formula & space group & case & theory & result \\
\hline
Ge$_{3}$As$_{4}$ & P31c & - & PBEsol & density 5.049 g/cm³; mean distance to the nearest neighbour 2.464 Å; lattice constant a 10.32 Å; lattice constant c 7.387 Å; mean distance from the As site to its 3 nearest neighbours 2.491 Å \\
Ga$_{8}$P$_{3}$NAs$_{4}$ & R3m & +1.5% (0001) biaxial strain, out-of-plane dimension fixed & GFN1-xTB (tight binding) & energy relative to the unstrained cell 4.615 meV/atom; mean in-plane stress, positive in tension 2.147 GPa \\
VHfSi2 & Pmmm & - & LDA & lowest optical phonon at the zone centre (negative if imaginary) -72.28 cm⁻¹ \\
Sc$_{5}$Nb & Pmm2 & - & PET-OMAD-S (machine-learned potential) & lowest optical phonon at the zone centre (negative if imaginary) 79.01 cm⁻¹ \\